PET-MAD-S 1.6+D3(BJ) (machine-learned potential) run on AlF6Rh (R-3) finished: lowest optical phonon at the zone centre (negative if imaginary) = 178.8 cm⁻¹
PBEsol run on As3Sr (C2/m) finished: lowest optical phonon at the zone centre (negative if imaginary) = 49.15 cm⁻¹
r2SCANh run on AlAuLiSc (F-43m) finished: calculated band gap = 0.9 eV
PBEsol run on CaPdAuGa (R3m) finished: lowest optical phonon at the zone centre (negative if imaginary) = 71.99 cm⁻¹, resistivity from phonons at 300 K (in the basal plane) = 11.65 μΩ cm, resistivity from phonons at 300 K (along c) = 44.39 μΩ cm, electron-phonon coupling constant λ = 0.535, electrons' mean free path at 300 K = 7.108 nm
PBEsol+D3(BJ) run on Ca3KSr2 (P4/mmm) finished: formation energy = 0.1 eV/atom
PET-OMAD-S (machine-learned potential) run on ZnHg5Se4Te2 (P3m1) finished: volume = 30 Å³/atom
MACE-MPA-0 (machine-learned potential) run on BaCaO8Y4 (F-43m) finished: shear modulus (Hill average) = 38.61 GPa, Young's modulus (Hill average) = 103.4 GPa, highest zone-centre vibration of the computed cell = 539.7 cm⁻¹, energy of mixing from BaY2O4 and CaY2O4 in the Fd-3m structure = 5.917 meV/atom, Poisson's ratio (Hill average) = 0.339, longitudinal speed of sound in a polycrystal = 5.898 km/s
r2SCAN run on CoGe4Ni (R-3m), at 2.5 GPa finished: density of states within about 0.2 eV of the Fermi level = 0.267 states/eV per atom